Calculated properties

Q: What does DFT (LDA) give for a NiCoSi₂(110) slab (space group Pmm2) (8.7 Å thick film) (remark: doubtful: it includes the strain energy of another functional's geometry)?
A: The surface energy is 1.67 J/m2.

Q: What does DFT-PBE give for a CoMnLi₂As₂(001) slab (space group P4̄m2) (12.5 Å thick film) (remark: doubtful)?
A: The mean distance to the nearest neighbour is 2.506 Å, the distance between the film's outermost nuclei is 10.23 Å and the shortest distance between two atoms is 2.395 Å.